Formula; Case; Method; Remark; Harmonic wavenumber [cm^-1]
α-cristobalite SiO2(101) with 4.9 single silanols per nm²; band of the Mo-C stretch of CH3 bonded to Mo (one mode per cell) at the reacting site after the step O-MoCl4* + AlMe3 → O-MoMeCl3* + AlMe2Cl (earlier: MoCl5 binds at O-H and loses Cl as HCl), 1.6 nm² cell; PBEsol; "such values missed their lab check in r2SCAN+rVV10; the product may have lower forms"; 505